Simulation summary

Formula; System; Theory; Remark; Result
gaseous Ir(MeCp)(CO)2; name: dicarbonyl(methylcyclopentadienyl)iridium; binary-encounter-Bethe (BEB) theory on Hartree-Fock orbitals with an ωB97M-V threshold; "not checked against measurements; Hartree-Fock's electronic state may differ from DFT's"; "maximum total electron-impact ionization cross section 23.1 Å²; electron energy at the peak of the ionisation cross section 81 eV"
hexagonal lanthana; Zn-vacancy pair (ZnLa–VLa), lowest-energy structure on the migration pathway; r2SCAN meta-GGA; "the pair may not be bound; a rival form or path lies close; not checked against measurements"; "lowest principal value of the elastic dipole tensor for q = -4, E_F = E_VBM (positive = expansive) -1.3 eV; elastic dipole tensor, middle principal component, q = -4, E_F at VBM, positive if the defect expands the lattice 3.4 eV; largest elastic dipole eigenvalue at charge -4, Fermi energy at the valence-band maximum (positive if the lattice expands) 5.9 eV"
Si(100)-(2×1), with one Cl on each dimer atom; "C atom (in C4H12HfO4; bonded to 3 H and O; one of 4 alike) of reacted Hf(OMe)4 (turned into C4H12Cl2HfO4 (with Cl2 from the slab, on Si)), coverage 0.85 per nm²"; HSE06 ΔSCF on r2SCAN+rVV10 geometries; "not checked against measurements; other products may be lower"; shift in carbon 1s binding energy from that of C bonded to 3 H and O in vapor-phase hafnium tetramethoxide -0.25 eV
hydroxylated monoclinic HfO2(-111), with 2.3 terminal OH and 2.3 bridging OH per nm²; Mo atom (bonded to O and 4 Cl, and to O of the surface) of intact adsorbed MoOCl4, coverage 0.76 per nm²; r2SCAN ΔSCF on r2SCAN+rVV10 geometries; "its lab check passed, but had no case like this; partly dissociated, with a bond stretched by over 18%; its calibration, in a metal, may not carry over; a bond of the surface opens; less sure, as electrons probably drifted into a level that the hole pulls down; functionals disagree widely; less sure for a transition metal in a compound"; Mo 3d5/2 binding energy (referenced to the vacuum level of the adsorbate-free surface, calibrated to one measured line) 237.76 eV